Calculated properties

We ran rev-vdW-DF2 on TaI3 adsorbed on N-terminated ε-TaN(10-11) (remark: some starts fell apart, so it may be short-lived) and found that its d_min(Ta–N), adsorbate Ta to surface N is 2.06 Å, its shortest Ta_ads–Ta_surf distance is 2.64 Å, its d_min(I–Ta), adsorbate I to surface Ta is 2.95 Å and its longest Ta–I bond in the adsorbed species is 2.95 Å.